PBE+D4 run on indium(III) phosphide (InP), (110)-cut slab, about 8 Å thick, with As for the outermost P finished: valence band maximum below the vacuum level = 4.9 eV
optB88-vdW run on wurtzite gallium(III) phosphide, (11-20)-oriented surface, 15.3 Å film finished: valence band maximum below the vacuum level = 5.3 eV; vs experiment: GaP (F-43m): ionisation energy 6.01 eV